Calculations on the reaction Y-O + H2O → Y-OH + H-O of one molecule with one Y-O bond in amorphous Y₂Si₂O₇ network (at one 2.32 Å bond picked for a low transition state, with the attacked Y bonded to 8 O, and the leaving O to 1 Si and 2 Y at angles of 100° and 163° to the bond, before the molecule comes) with r2SCAN+rVV10 (remark: a learned potential made the glass) yield a QTAIM charge of the attacked Y center of 2.32 e and a Bader charge on the leaving O atom of -1.56 e.

Calculations on thermal ALD of RuSi on Ru/Si-terminated CsCl-type RuSi(110) from Ru(tmm)(CO)3, then SiH2I2 (doses: 10 Pa for 2 s then 100 Pa for 10 s, with 5 s purges, tmm: trimethylenemethane) with a mean-field microkinetic model on optB88-vdW//rev-vdW-DF2 (worse than guessing on published processes) (remark: this model missed its lab check; the model has no sink for the precursor's carbon, so any that stays limits growth; no growth of RuSi; that may be false, as this functional puts deposition too far uphill) yield a net Ru growth per cycle at 100 °C of 0.00 atoms/nm² and a net Si growth per cycle at 100 °C of 0.00 atoms/nm².

With transition-state theory on rev-vdW-DF2//r2SCAN+rVV10, we obtain for the reaction HfCp(NMe2)3 → Hf(C5H5)(NMe2)2* + NMe2* (HfCp(NMe2)3 = (cyclopentadienyl)tris(dimethylamido)hafnium) at a full inhibitor layer of ethanol (bound by EtOH → C2H5O* + ½ H2; 5.7 per nm²) on clean (0001) surface of ruthenium (surface cell area 1.57 nm², p = 10 Pa) (remark: not checked against measurements; a product has no bond to the surface, and might desorb; an unconfirmed saddle; includes a rearrangement of the surface; the inhibitors move aside, over an unknown barrier; with estimated vibrations) a log10 of the site-normalised net rate (s⁻¹) at 150 °C, parallel reactions not considered of -22.5, a log10 of the site-normalised net rate (s⁻¹) at 250 °C, parallel reactions not considered of -19.5 and a log10 of the site-normalised net rate (s⁻¹) at 350 °C, parallel reactions not considered of -17.5.

With PBEsol on HSE06 geometries, we obtain for a complex of Fe substituting for Ga and a vacancy on the N sublattice (FeGa–VN) in wurtzite GaN (charge +3, spin 5/2, about C3v symmetry, nucleus: Ga with 4 N at 1.91 to 2.00 Å and 1 Fe at 2.71 Å, 2.71 Å from the atom with the most spin, mean of 3 alike) (remark: the sign means little, as η is near 1) a ⁶⁹Ga quadrupole coupling constant of 21.8 MHz.

With optB88-vdW//rev-vdW-DF2, we obtain for the reaction Al(acac)I2* → AlI2* + acac* on Al/Co-terminated CoAl(110) (acac: acetylacetonate) (remark: the same calculation in rev-vdW-DF2 missed its lab check; an adsorbate has partly split; the program warned about an electronic state; the barrier may be far too high, as the path may not begin at the reactant's lowest pose) a transition-state energy relative to the adsorbed reactant of 1.55 eV.

Calculations on Si-N bond scission by aqueous HF in Si(NH₂)F₂-NH₂ (a model cluster for Si3N4) (3 extra explicit H2O, [etchant] = 1 M, associative pathway) with ωB97M-V/C-PCM//B3LYP-D4 (remark: this method missed its lab check) yield a Gibbs free energy change for forming the third intermediate (adduct) from the isolated reactants at 25 °C of -47.9 kJ/mol, a ΔG‡ of TS4 measured from the separated reactants (Si–F bond-forming step, 25 °C) of -18.2 kJ/mol, a Gibbs free energy change from the separated reactants to the fourth intermediate (an adduct) at 25 °C of -108.9 kJ/mol, a relative free energy ΔG of the Si–N bond-breaking transition state TS5 at 25 °C (separated reactants taken as zero) of -59.1 kJ/mol and a ΔG(separated reactants → product complex) at 25 °C of -76.0 kJ/mol.

Calculations on monoclinic (P21/c) ZrO2 with Tb on 6.25% of the cation sites and compensating vacancies on 1.56% of the O sites (stress-free, one quasi-random Zr30Tb2O63 cell) with r2SCAN+rVV10 yield an average AIM (Bader) charge of Tb of 2.20 e, an average AIM (Bader) charge of Zr of 2.68 e and an average AIM (Bader) charge of O of -1.35 e.

Calculations on a Zn atom (bonded to 4 O; 3.92 Å from the defect) at interstitial H (charge -1; as H on metal; nearest metals Zn at 1.6 Å, In at 1.9 Å, Zn at 2.9 Å, In at 3.1 Å and Ga at 3.2 Å) in amorphous InGaZnO4 (cooled at 270 K/ps) with DFT (r2SCAN) (remark: such values missed their lab check; a learned potential made the glass; usually not the lowest form at this charge) yield a ⁶⁷Zn C_Q of 24.9 MHz and an EFG asymmetry parameter η of 0.47.

With DFT (r2SCAN), we obtain for an O atom (bonded to 2 In and 2 Zn; 2.79 Å from the defect) at interstitial H (charge -1; as a hydroxyl; nearest metals Zn at 2.4 Å, Zn at 2.5 Å, In at 2.7 Å, Zn at 2.8 Å and Zn at 3.3 Å) in amorphous mixed oxide of indium, gallium and zinc in the atomic proportions 1:1:2 (remark: not checked against measurements; a learned potential made the glass; metals trap two of the electrons, and in HSE06 such forms are almost never as stable as charge +1; includes a lasting rearrangement of the glass; without the cell's charged background, about 0.2 eV higher per unit of positive charge; with the core hole its sign may differ) an O 1s XPS binding energy shift (initial-state approximation) referenced to the mean of all O sites in the defect-free film of 0.55 eV and an initial-state ΔBE(O 1s) vs. the same atom without the defect of 0.05 eV.

Calculations on carbon trapped by the iridium vacancy in IrSi (Pnma) (C coordinated by 3 Si and 1 Ir, vacancy formation energy included, C from CH₄ releasing H₂, removed Ir referenced to elemental Ir) with DFT (r2SCAN) (remark: not checked against measurements) yield a solution energy without ZPE correction of 5.20 eV and an E_sol (with ZPE) of 4.65 eV.

Calculations on a Te-vacancy complex (TeSi–VSi) in diamond cubic Si (charge -1, spin 1/2, about Cs symmetry, nucleus: Si with 4 Si at 2.36 to 2.37 Å, 6.15 Å from the atom with the most spin, mean of 2 alike) with hybrid DFT (HSE06) (remark: the isotropic part lacks core polarization) yield a smallest-magnitude principal value of the ²⁹Si hyperfine tensor of -7.59 MHz, a median-magnitude eigenvalue of A(²⁹Si) of -7.87 MHz and a silicon-29 hyperfine interaction along the principal axis of strongest coupling of -12.9 MHz.

With DFT (r2SCAN), we obtain for an O atom (bonded to 1 In and 2 Ga; 3.26 Å from the defect) at interstitial H (charge -1; as H on metal; nearest metals In at 1.7 Å, In at 3.1 Å, In at 3.2 Å, Ga at 3.4 Å and Ga at 3.5 Å) in amorphous In-Ga-Zn oxide (In:Ga:Zn = 2:2:1) (remark: not checked against measurements; a learned potential made the glass; usually not the lowest form at this charge; includes a lasting rearrangement of the glass; without the cell's charged background, about 0.2 eV higher per unit of positive charge; with the core hole its sign may differ) an O 1s XPS binding energy shift (initial-state approximation) referenced to the mean of all O sites in the defect-free film of 0.15 eV and an initial-state ΔBE(O 1s) vs. the same atom without the defect of -0.01 eV.

With TASK, we obtain for a Si vacancy near the SiO₂/4H-SiC interface, with SiO₂ on both polar faces (interface 1: SiO₂ on the (0001) Si-polar face of 4H-SiC, site 5.8 Å into the 4H-SiC, 4 C neighbours) (remark: one site in one model; the same calculation in HSE06 missed its lab check) an effective U for charge state -2 of 0.50 eV.

Calculations on a Ga atom (bonded to 4 O; 3.05 Å from the defect) at an O vacancy (charge 0; the missing O was bonded to 1 In and 2 Ga; nearest metals Ga at 1.6 Å, In at 1.6 Å, Ga at 2.7 Å, Ga at 3.0 Å and In at 3.2 Å) in non-crystalline In-Ga oxide of metal composition In:Ga = 1:1 with LAK on r2SCAN geometries (remark: such values missed their lab check; a learned potential made the glass) yield a nuclear quadrupole coupling constant C_Q of ⁷¹Ga of 10.2 MHz.

Calculations on an ordered monolayer of the alkyne C10H18 (R-C≡CH → RCC* + ½ H2, R = octyl) on pristine (110) facet of Mo (molecules packed at 4.09 per nm², 2 to a cell) with BEEF-vdW on rev-vdW-DF2 geometries (remark: not checked against measurements) yield a ΔE_rxn per molecule (vs uncoated surface + gas, negative if favourable) of -3.48 eV and a work function of the unfunctionalized surface of 4.80 eV.

With DFT (r2SCAN), we obtain for an O vacancy holding one H in amorphous In-Ga-Zn oxide (In:Ga:Zn = 1:3:6) (charge 0, with H bonded to Zn at 1.73 Å, In at 2.03 Å, and 2.66 Å from the nearest O) (remark: a learned potential made the glass) a Bader charge of H of -0.49 e.